Simulation summary

| Crystal | Space group | Case | Functional | Result |
|---|---|---|---|---|
| tetragonal AuCo4Sn5 | P4/mmm, #123 | - | BEEF-vdW | D(E) averaged from about 0.2 eV below to about 0.2 eV above EF 0.747 states/eV per atom; spin polarization around the Fermi energy -42.39 %; largest atomic spin magnetic moment 0.713 μB |
| tetragonal P2Rh2Y | P4/nmm, #129 | - | WC | D(E) averaged from about 0.2 eV below to about 0.2 eV above EF 0.506 states/eV per atom |
| cubic Co7Ge | Fm-3m, #225 | - | SCAN+rVV10 | D(E) averaged from about 0.2 eV below to about 0.2 eV above EF 0.484 states/eV per atom; spin polarization around the Fermi energy -16.44 %; largest atomic spin magnetic moment 1.655 μB |
| hexagonal CHfMn | P-62m, #189 | (0001)-plane biaxial strain: -1.6% | DFT-PBEsol | D(E) averaged from about 0.2 eV below to about 0.2 eV above EF 0.628 states/eV per atom; strain energy per atom 10.80 meV per atom; average in-plane stress (σxx + σyy)/2 (tensile > 0) -9.574 GPa |
| monoclinic AsCa2O6Ru | C2/m, #12 | - | DFT (r2SCAN) | D(E) averaged from about 0.2 eV below to about 0.2 eV above EF 0.069 states/eV per atom; spin polarization around the Fermi energy -97.94 %; largest atomic spin magnetic moment 0.793 μB |
| Ni2Ag2In5Bi | P3m1 | at 1.5 GPa | DFT-PBEsol | D(E) averaged from about 0.2 eV below to about 0.2 eV above EF 0.464 states/eV per atom |
| Au2CuSn | R3m | - | hybrid DFT (HSE06) | D(E) averaged from about 0.2 eV below to about 0.2 eV above EF 0.268 states/eV per atom; mean carrier speed at the Fermi energy 12.10 10⁵ m/s |
| TiAg | Pm-3m | on the lattice of TiRu | DFT-PBEsol | D(E) averaged from about 0.2 eV below to about 0.2 eV above EF 1.234 states/eV per atom; mean carrier speed at the Fermi energy 2.923 10⁵ m/s; spin polarization around the Fermi energy 11.49 %; elastic tensor component C11 256.7 GPa; elastic tensor component C12 261.8 GPa; elastic tensor component C44 103.8 GPa |